DFT results

Formula & Symmetry & Case & Functional & Result \\
\hline
trigonal ordered Cd$_{0.5}$Zn$_{0.5}$Te & #156 & - & PBEsol & bulk modulus 45 GPa \\
ScAlO$_3$ perovskite & #62 & uniaxial strain ε = -1.5% along [001] & rigid-ion Morse (force field) & energy relative to the unstrained cell 2.293 meV/atom; uniaxial stress, positive in tension -5.101 GPa \\
hexagonal CrVS$_4$ & #187 & - & LDA & magnetic moment 0.0 μB/atom \\
orthorhombic ZrAlB$_4$ & #47 & (001)-plane biaxial strain: +1% & r2SCAN & calculated band gap 0.0 eV \\